Calculated properties

* tetragonal Li<sub>2</sub>SrGeS<sub>4</sub> (I-42m), under biaxial strain of +1.6% in the (001) plane, other dimensions fixed: DFT-LDA average electron effective mass 0.42 m_0
* SrCaO2 (R-3m), +1.2% uniaxial strain along [0001]: DFT-LDA (remark: doubtful: the differences between the cells may be largely numerical noise or rounding) average electron effective mass 0.53 m_0
* WMo7N8 (P2/m), +1% biaxial strain in the (100) plane: GGA-PBE mean atomic volume 10 Å3/atom
* tetragonal ScGaN<sub>2</sub> (P4/mmm), ε_[110] = -0.8%, uniaxial: GGA-PBE average Poisson strain 0.228 %